First-principles data

compound, system, functional, d(Ir–C) of the breaking bond [Å], Ir–C Mayer BO (bond being broken), d(H–O) of the breaking bond [Å], H–O Mayer BO (bond being broken), distance between the Ir and O atoms of the bond being made [Å], Mayer bond order of the forming Ir-O bond
transition state of the gas-phase protolysis Ir(EtCp)(chd) + HCOOH → Ir(HCOO)(chd) + EtCpH, "singlet path; EtCpH: 1-ethylcyclopentadiene, chd: 1,3-cyclohexadiene", ωB97X-D3(BJ), 2.24, 0.84, 1.25, 0.44, 2.15, 0.35